Computed values

Formula  System  Method  Remark  Result
MoH* dissociation to Mo* and H* on the Mo(110) surface  -  rev-vdW-DF2  -  breaking Mo-H bond distance at the TS 2.65 Å; ν‡ (magnitude of the imaginary frequency, fixed slab) 285 cm⁻¹; net Bader charge of the adsorbate at the transition state -0.45 e; ZPE correction to E_a,fwd -0.03 eV
an O vacancy in amorphous In-Ga-Zn oxide (In:Ga:Zn = 3:2:1)  174-atom sample no. 6  r²SCAN + transition-state theory  a learned potential made the glass; not checked against measurements  E_a of defect diffusion in charge state +2, 100–400 °C 1.23 eV; log₁₀(D₀ / cm² s⁻¹) for charge state +2, 100–400 °C -0.3